Calculated properties

Ba2LaNbO6 (space group C2/m, no. 12)
functional: DFT-r2SCAN
Debye characteristic temperature from elastic data: 353.5 K

BiSbSe2Te (space group P3m1, no. 156), on the lattice of InSbSe2Te
functional: evGW0@r²SCAN
theoretical VBM–CBM gap: 0.7 eV
observed: unstrained BiSbSe2Te (phase not stated): band gap 0.3 eV (single crystal, approximate, bulk gap of topological insulator)

orthorhombic perovskite BaTiO3
functional: GLLB-SC
effective mass of electrons: 0.98 m₀
observed: BaTiO3 (phase not stated): electron mass 10 m_e (smallest effective mass, slightly oxygen-deficient)

In2Al5P7 (space group R3m, no. 160)
functional: DFT-HSE06
ρ_calc: 3.155 g cm⁻³
mean nearest-neighbour distance: 2.386 Å
lattice parameter a: 3.951 Å
cell length c: 67.89 Å
mean bond length between the In site and its 4 nearest neighbours: 2.500 Å

Ga4AlAs3Sb2 (space group Imm2), at 2 GPa
functional: DFT-HSE06
theoretical direct band gap: 1.135 eV

Ti6CO2 (space group P-31m, no. 162)
functional: DFT-HSE06
theoretical VBM–CBM gap: 0.0 eV

Na2LiWO3Cl3 (space group R3, no. 146)
functional: PET-OMAD-S (machine-learned potential)
softest optical mode frequency at q = 0 (negative if unstable): 37.22 cm^-1

MnCoGe (space group P63/mmc, no. 194)
functional: DFT-PBEsol
volume: 12 Å³/atom

TaCoCu4 (space group F-43m, no. 216)
functional: MS1
theoretical VBM–CBM gap: 0.0 eV

wurtzite CdSe, +2.25% shear strain between [11-20] and [0001]
functional: PBE0-1/3
theoretical VBM–CBM gap: 2.7 eV
observed: CdSe (P63mc): band gap 1.75 eV (n-type)

Ta5Rh (space group Cmmm, no. 65), +1% uniaxial strain along [100]
functional: DFT-r2SCAN
maximum first-shell bond length around tantalum: 3.309 Å
strain averaged over the two transverse directions: -0.379 %

Y5ScNi2Zn4 (space group C2/m), +2% biaxial strain in the (001) plane
functional: DFT-r2SCAN
lattice parameter a: 10.12 Å
unit cell dimension b: 7.071 Å
cell length c: 7.563 Å
ρ_calc: 5.656 g cm⁻³
mean nearest-neighbour distance: 2.902 Å
d_min(Sc–first shell): 2.957 Å

Pd5CdSb (space group P4/mmm)
functional: DFT-PBEsol
density of states N(E) averaged over approximately E_F ± 0.2 eV: 0.374 states/eV per atom

cubic PbVO3
functional: DFT-PBEsol
remark: doubtful
maximum site-projected spin moment: 0.347 μB

CdZrO3 (space group Pnma, no. 62), at 20 GPa
functional: vdW-DF2
volume: 12 Å³/atom

Cs2Ca2PAs (space group P21/m)
functional: DFT-r2SCAN
energy relative to the P4mm ordering: -0.526 meV/atom

KPH (space group P1, no. 1)
functional: DFT-r2SCAN
remark: doubtful: two programs disagree under PBEsol
volume: 25 Å³/atom

CoCrS2Br2, two-dimensional (2D) nanosheet
functional: DFT-r2SCAN
EA: 5.5 eV

Cu4Ga4Se7Te (space group P3m1, no. 156)
functional: r²SCAN+D3(BJ)
density of states N(E) averaged over approximately E_F ± 0.4 eV: 0.496 states/eV per atom

C8H6P2O2Te4 (space group P-1, no. 2), at 1.5 GPa
functional: HSE06+D3(BJ)
theoretical VBM–CBM gap: 0.0 eV

Ba3La4O9 (space group R3, no. 146)
functional: DFT-r2SCAN
orientationally averaged effective hole mass (harmonic average): 2.306 m₀

C4H4Br2 (space group P-1), on the lattice of C4H4I2
functional: DD-RSH-CAM
theoretical VBM–CBM gap: 5.8 eV

C5H5BO4 (space group P21/c, no. 14), -1.2% biaxial strain in the (001) plane
functional: r²SCAN+D3(BJ)
maximum first-shell bond length around boron: 1.363 Å

α-BiFeO3
functional: DFT-r2SCAN
remark: doubtful
orientationally averaged effective hole mass (harmonic average): 1.562 m₀

Mg4Pt2GaSn (space group P-6m2), +0.5% uniaxial strain along [1-100]
functional: DFT-PBEsol
volume: 19 Å³/atom

TiSSe (space group I212121, no. 24), +1% uniaxial strain along [010]
functional: WC
orientationally averaged effective hole mass (harmonic average): 0.773 m₀

Sc2Co9Ga (space group P4/mmm)
functional: DFT-r2SCAN
density of states N(E) averaged over approximately E_F ± 0.4 eV: 0.691 states/eV per atom
spin polarization around the Fermi energy: -76.19 %
maximum site-projected spin moment: 1.614 μB

zincblende CoN
functional: rMS-RPBEl
density of states N(E) averaged over approximately E_F ± 0.2 eV: 0.747 states/eV per atom
Fermi-surface average of v_F: 4.779 10⁵ m/s

Zr3Nb3Ge2Si (space group P-62m, no. 189)
functional: DFT (LDA)
volume: 18 Å³/atom

Na2AgAuTe2 (space group Pmmn, no. 59)
functional: DFT-PBEsol
volume: 26 Å³/atom

Ti4Al2CN (space group P-31m, no. 162), at 10 GPa
functional: DFT-PBEsol
volume: 12 Å³/atom

scheelite-type ErAsO4
functional: MACE-MPA-0 (machine-learned potential)
volume: 12 Å³/atom